Within r2SCAN meta-GGA, CaPtCu4 (space group P-6m2) is found to have a shear modulus of 49 GPa and a Young's modulus of 130 GPa. Ba2HoCu2CoO7 (space group Pmmm, no. 47) was studied in r²SCAN+U, where its shear modulus equals 63 GPa and its Young's modulus equals 161 GPa. Within DFT (PBEsol), BaAg2Ge2 (space group I4/mmm, no. 139) is found to have a shear modulus of 36 GPa and a Young's modulus of 93 GPa. Gd3(BO3)2(OH)3 (space group Cc) was studied in r2SCAN meta-GGA, where its shear modulus equals 57 GPa and its Young's modulus equals 149 GPa. Within r2SCAN meta-GGA, CdAl4Sb4Te (space group R3m, no. 160) is found to have a shear modulus of 28 GPa and a Young's modulus of 71 GPa. L12 Pt3Al was studied in r2SCAN meta-GGA, where its shear modulus equals 101 GPa and its Young's modulus equals 266 GPa. monoclinic CaGa2O4 was studied in r2SCAN meta-GGA, where its shear modulus equals 41 GPa and its Young's modulus equals 105 GPa. Ag2ZrTe3 (space group C2/m, no. 12) was studied in r²SCAN+rVV10, where its shear modulus equals 18 GPa and its Young's modulus equals 47 GPa. Within r2SCAN meta-GGA, NdNiIn4 (space group Cmcm, no. 63) is found to have a shear modulus of 35 GPa and a Young's modulus of 92 GPa. Dy2Sc3S6 (space group C2/m, no. 12) was studied in r2SCAN meta-GGA, where its shear modulus equals 55 GPa and its Young's modulus equals 135 GPa. Within r2SCAN meta-GGA, HfFe3Co8Ga4 (space group R-3m, no. 166) is found to have a shear modulus of 94 GPa and a Young's modulus of 242 GPa. Ti6PdGaN2 (space group Amm2, no. 38) was studied in r2SCAN meta-GGA, where its shear modulus equals 97 GPa and its Young's modulus equals 245 GPa.